{"compound": "W_5 on clean tetragonal W2N(001) (β-Mo2N structure)", "system": "unreacted with the surface", "method": "RPBE", "remark": "the same calculation in r2SCAN+rVV10 missed its lab check; rests on an intact structure that is metastable against reacting with the surface; the surface is metastable, as it has a lower form", "energy of the heaped or upright form less the flat-lying form [eV]": -0.23}